Calculated properties

Q: What does r2SCAN+rVV10//rev-vdW-DF2 give for an adlayer of CH3CH(CH3)O on Si-terminated C49-TiSi2(021) (axes a < c < b) (1.36 nm² cell) (remark: not checked against measurements)?
A: The average formation energy per adsorbate at a coverage of 5.2 nm⁻², relative to gas-phase CH₄, H₂O and H₂ is 1.23 eV and the average formation energy per adsorbate at a coverage of 5.9 nm⁻², relative to gas-phase CH₄, H₂O and H₂ is 1.44 eV.

Task: estimate the RPBE//rev-vdW-DF2 result for Al(CH₃)* on Ni(111) (0.85 nm² cell) (remark: not checked against measurements; the surface itself rearranges; at best metastable in rev-vdW-DF2).
Answer: mean reaction energy per adsorbate for forming the adlayer from Al(s), CH₄(g) and H₂(g), at 13.0 nm⁻² 0.86 eV

Q: What does RPBE//rev-vdW-DF2 give for an acac adlayer on Al/Rh-terminated RhAl(110) (1.77 nm² cell, acac: acetylacetonate) (remark: not checked against measurements)?
A: The average formation energy per adsorbate at a coverage of 0.6 nm⁻², relative to gas-phase CH₄, H₂O and H₂ is 6.42 eV, the average formation energy per adsorbate at a coverage of 1.1 nm⁻², relative to gas-phase CH₄, H₂O and H₂ is 6.28 eV, the average formation energy per adsorbate at a coverage of 1.7 nm⁻², relative to gas-phase CH₄, H₂O and H₂ is 6.16 eV, the average formation energy per adsorbate at a coverage of 2.3 nm⁻², relative to gas-phase CH₄, H₂O and H₂ is 6.35 eV, the average formation energy per adsorbate at a coverage of 2.8 nm⁻², relative to gas-phase CH₄, H₂O and H₂ is 6.44 eV and the average formation energy per adsorbate at a coverage of 3.4 nm⁻², relative to gas-phase CH₄, H₂O and H₂ is 6.70 eV.

Task: estimate the RPBE//rev-vdW-DF2 result for CH₃C* on Mo(321) (1.11 nm² cell) (remark: a forced packing, past saturation).
Answer: average formation energy per adsorbate with respect to CH₄ and H₂ gases, 13.5 adsorbates/nm² 3.31 eV

Q: What does rev-vdW-DF2 give for CN* on Ru(10-11) (0.93 nm² cell)?
A: The average formation energy per adsorbate at a coverage of 1.1 nm⁻², relative to gas-phase CH₄, NH₃ and H₂ is 1.10 eV, the average formation energy per adsorbate at a coverage of 2.2 nm⁻², relative to gas-phase CH₄, NH₃ and H₂ is 1.10 eV, the average formation energy per adsorbate at a coverage of 3.2 nm⁻², relative to gas-phase CH₄, NH₃ and H₂ is 1.15 eV, the average formation energy per adsorbate at a coverage of 4.3 nm⁻², relative to gas-phase CH₄, NH₃ and H₂ is 1.25 eV, the average formation energy per adsorbate at a coverage of 5.4 nm⁻², relative to gas-phase CH₄, NH₃ and H₂ is 1.42 eV and the average formation energy per adsorbate at a coverage of 7.6 nm⁻², relative to gas-phase CH₄, NH₃ and H₂ is 1.68 eV.

Q: What does r2SCAN+rVV10//rev-vdW-DF2 give for OH/NiSi(111), Ni/Si-terminated surface (1.16 nm² cell) (remark: not checked against measurements)?
A: The average formation energy per adsorbate with respect to H₂O and H₂ gases, 0.9 adsorbates/nm² is -1.57 eV, the average formation energy per adsorbate with respect to H₂O and H₂ gases, 3.5 adsorbates/nm² is -1.52 eV, the average formation energy per adsorbate with respect to H₂O and H₂ gases, 5.2 adsorbates/nm² is -1.44 eV, the average formation energy per adsorbate with respect to H₂O and H₂ gases, 6.9 adsorbates/nm² is -1.36 eV, the average formation energy per adsorbate with respect to H₂O and H₂ gases, 8.6 adsorbates/nm² is -1.26 eV and the average formation energy per adsorbate with respect to H₂O and H₂ gases, 10.4 adsorbates/nm² is -1.15 eV.

Task: estimate the r2SCAN+rVV10//rev-vdW-DF2 result for Al(ads) on Al₃Sc(111), mixed Al–Sc termination (1.16 nm² cell) (remark: not checked against measurements).
Answer: ΔEf per adsorbate at 0.9 nm^-2 vs. Al(s), mean 0.04 eV, ΔEf per adsorbate at 13.8 nm^-2 vs. Al(s), mean -0.06 eV and ΔEf per adsorbate at 16.4 nm^-2 vs. Al(s), mean 0.00 eV

Q: What does rev-vdW-DF2 give for CH₃CH(CH₂)CH₃/CoAl(110), Al/Co-terminated surface (0.91 nm² cell) (remark: not checked against measurements)?
A: The average formation energy per adsorbate with respect to CH₄ and H₂ gases, 1.1 adsorbates/nm² is 1.97 eV, the average formation energy per adsorbate with respect to CH₄ and H₂ gases, 2.2 adsorbates/nm² is 1.95 eV, the average formation energy per adsorbate with respect to CH₄ and H₂ gases, 3.3 adsorbates/nm² is 2.00 eV, the average formation energy per adsorbate with respect to CH₄ and H₂ gases, 4.4 adsorbates/nm² is 2.04 eV and the average formation energy per adsorbate with respect to CH₄ and H₂ gases, 5.5 adsorbates/nm² is 2.69 eV.

Task: estimate the r2SCAN+rVV10//rev-vdW-DF2 result for an acac adlayer on Al/Ni-terminated NiAl(110) (0.94 nm² cell, acac: acetylacetonate) (remark: not checked against measurements; the surface itself rearranges; at best metastable in rev-vdW-DF2; may be far too high, as forms that rebuild the surface were set aside).
Answer: average formation energy per adsorbate at a coverage of 5.3 nm⁻², relative to gas-phase CH₄, H₂O and H₂ 5.88 eV

Task: estimate the optB88-vdW//rev-vdW-DF2 result for an adlayer of atomic I on Al-terminated RuAl(100) (1.07 nm² cell) (remark: not checked against measurements).
Answer: mean formation energy per adsorbate at 6.5 per nm², against I2(g) -1.80 eV, mean formation energy per adsorbate at 7.4 per nm², against I2(g) -1.58 eV and mean formation energy per adsorbate at 8.4 per nm², against I2(g) -1.41 eV

Q: What does RPBE//rev-vdW-DF2 give for atomic Si adlayer on Al-terminated θ-CuAl₂(001) (1.46 nm² cell) (remark: not checked against measurements; the surface itself rearranges)?
A: The average formation energy per adsorbate with respect to SiH₄ and H₂ gases, 10.9 adsorbates/nm² is 0.19 eV.

Task: estimate the RPBE//rev-vdW-DF2 result for an adlayer of Cp on Si-terminated TiSi(210) (axes b < c < a) (0.97 nm² cell) (remark: not checked against measurements; the surface itself rearranges).
Answer: average formation energy per adsorbate with respect to CH₄ and H₂ gases, 2.1 adsorbates/nm² 6.28 eV, average formation energy per adsorbate with respect to CH₄ and H₂ gases, 3.1 adsorbates/nm² 6.67 eV and average formation energy per adsorbate with respect to CH₄ and H₂ gases, 4.1 adsorbates/nm² 6.93 eV